Simulation summary

MgAs2Te4 [R-3m] by HSE → calculated band gap Eg 1.00 eV
ScTiC2 [P63/mmc] by r²SCAN → Fermi-level DOS projected onto Sc 3d orbitals (per eV per Sc atom) 0.54, Fermi-level DOS projected onto Ti 3d orbitals (per eV per Ti atom) 0.60, Fermi-level DOS projected onto C 2p orbitals (per eV per C atom) 0.050
SrYbI4 [P2/m] by r2SCAN+rVV10 → electric field gradient Vzz at Sr 1.23 ×10²¹ V/m², EFG asymmetry parameter η at the Sr site 0.82, magnitude of CQ(Sr) 9.07 MHz, highest ν_NQR(Sr) 1.43 MHz, electric field gradient Vzz at Yb 2.10 ×10²¹ V/m², EFG asymmetry parameter η at the Yb site 0.33
CrMo2S4 [C2/c] by r²SCAN → electric field gradient Vzz at Cr -1.78 ×10²¹ V/m², EFG asymmetry parameter η at the Cr site 0.34, magnitude of CQ(Cr) 6.44 MHz, highest ν_NQR(Cr) 3.28 MHz